Fe5Ni3B4 (Pm)
functional: DFT (PBE)
mean distance from Ni to its 15 nearest neighbours: 2.486 Å
mean distance from Fe to its 15 nearest neighbours: 2.487 Å